Computed values

Within r2SCAN on HSE06 geometries, the Mo_In-Al_In complex in bixbyite In2O3 (charge +1, spin 1, on the In site with 6 O at a mean 2.18 Å and the In site with 6 O at a mean 2.19 Å, about C1 symmetry, nucleus: In with 6 O at 2.12 to 2.26 Å, 3.3 Å from the atom with the most spin) (remark: the isotropic part lacks core polarization) is found to have an A_iso(¹¹⁵In) of 147 MHz and an anisotropic ¹¹⁵In hyperfine interaction constant b (A∥ = a + 2b) of 1.68 MHz.